{"compound": "rhombohedral Pr-Mn-Co compound Pr₂Mn₂Co₁₅", "space_group": "#166", "method": "r2SCAN", "remark": "4f moments left out", "magnetic moment [μ_B/atom]": 1.67, "experiment": "saturation moment per atom = 1.52 μB (293 K)"}
{"compound": "CaV3O7", "space_group": "Pnma", "method": "r²SCAN+U", "remark": "the magnetic order is undecided", "maximum magnetic moment on an individual atom [Bohr magnetons]": 0.71, "magnetization [T]": 0.00, "FM stabilisation energy against the most favourable competing order [meV per magnetic atom]": -0.7}